LuK$_{3}$F$_{6}$ in P2$_{1}$/c by r2SCAN0 => magnetization M 0.00 μB per atom
BeLiNaS$_{2}$ in P3m1 by r2SCAN+rVV10 => magnetization M 0.00 μB per atom
Pt2MnAl in I4/mmm by r2SCAN meta-GGA => magnetization M 1.09 μB per atom
PdRh$_{3}$Fe$_{8}$ in P4/nmm by r2SCAN meta-GGA (remark: the magnetic order is undecided) => magnetization M 2.26 μB per atom
IrScS$_{3}$ in Pnma by r2SCAN+rVV10 => magnetization M 0.00 μB per atom
Ta$_{4}$IrHfBa$_{3}$Tl$_{3}$O$_{18}$ in P$\bar{3}$m1 by r2SCAN meta-GGA => magnetization M 0.00 μB per atom
Pb$_{2}$AgO$_{4}$ in R$\bar{3}$m by r2SCAN meta-GGA => magnetization M 0.00 μB per atom
ZrTiO4 in P21/c by r2SCAN meta-GGA => magnetization M 0.00 μB per atom
Ag$_{2}$CuP in P$\bar{1}$ by r2SCAN+rVV10 => magnetization M 0.00 μB per atom
cobalt disulphide in P6$_{3}$/mmc by r2SCAN meta-GGA => magnetization M 0.33 μB per atom [experiment: CoS2 (pyrite, Pa-3): saturation moment per atom 0.28 μB]
Ba2NbMoO6 in Pm-3m by r2SCAN meta-GGA => magnetization M 0.03 μB per atom
Al$_{3}$Pd$_{4}$Sc in R$\bar{3}$m by r2SCAN meta-GGA => magnetization M 0.00 μB per atom
NaCl-type zirconium monosulfide by r2SCAN+rVV10 => magnetization M 0.00 μB per atom
W$_{2}$Cr$_{2}$InO$_{3}$F$_{9}$ in R32 by r2SCANh => magnetization M 0.00 μB per atom
Ga$_{2}$ZnSiN$_{4}$ in Cmc2$_{1}$ by r2SCAN meta-GGA => magnetization M 0.00 μB per atom
Ca5CAs2 in P-1 by r2SCAN+rVV10 => magnetization M 0.00 μB per atom
Ba$_{2}$Sb$_{2}$Te$_{5}$ in Pbam by r2SCAN meta-GGA => magnetization M 0.00 μB per atom
GaInSe in I4/mmm by r2SCAN+rVV10 => magnetization M 0.00 μB per atom
Mo$_{7}$Se$_{20}$ in P3 by r2SCAN+rVV10 => magnetization M 0.00 μB per atom
cubic LaCoO3 in Pm-3m by r2SCAN meta-GGA => magnetization M 0.00 μB per atom [experiment: LaCoO3 (phase not stated): saturation moment per atom 0.14 μB (epitaxial film under tensile strain)]
C2/c iron(II) metasilicate clinopyroxene by r2SCAN+U => magnetization M 0.00 μB per atom
WTaNaN$_{4}$ in Pna2$_{1}$ by r2SCAN meta-GGA => magnetization M 0.00 μB per atom
RuMnO$_{4}$ in I4$_{1}$md by r2SCAN meta-GGA => magnetization M 0.00 μB per atom
Pt$_{3}$NiMo$_{2}$ in Cm by r2SCAN meta-GGA => magnetization M 0.00 μB per atom
SrCu2O2 in I41/amd by r2SCAN meta-GGA => magnetization M 0.00 μB per atom
Ga$_{2}$Ti$_{2}$N in P$\bar{3}$m1 by r2SCAN meta-GGA => magnetization M 0.00 μB per atom
Ni$_{2}$Bi$_{2}$O$_{5}$ in P$\bar{1}$ by r2SCAN+U+rVV10 => magnetization M 0.00 μB per atom
WIn$_{4}$O$_{5}$ in P4/nmm by r2SCAN meta-GGA => magnetization M 0.00 μB per atom
Fe$_{3}$Mn$_{5}$C$_{4}$ in Amm2 by r2SCAN meta-GGA => magnetization M 0.00 μB per atom
BaYZrPdAu in Cmcm by r2SCAN meta-GGA => magnetization M 0.00 μB per atom
GaCu$_{2}$Ba$_{3}$ in P6$_{3}$/mmc by r2SCAN meta-GGA (remark: the magnetic order is undecided) => magnetization M 0.00 μB per atom
SnRhLi in P6$_{3}$/mmc by r2SCAN meta-GGA => magnetization M 0.00 μB per atom